Calculated properties

MnCaCl4, gallium incorporated on the manganese sublattice in a sheet, 1 of 6 replaced
functional: LDA
electron affinity: 5.85 eV

HfTiSSe3 in Pm, sheet, 1 layer
functional: HSE06+D3(BJ)
remark: doubtful: this k-mesh is coarse for a metal
electron affinity: 5.21 eV

ordered Cd0.8Zn0.2Se in R3m, #160, (11-20) surface plane, d_slab = 4.2 Å
functional: HSE06
electron affinity: 3.49 eV

La2Pt2SbP in P3m1, (11-20) surface, 8.8 Å film
functional: PBEsol
electron affinity: 3.75 eV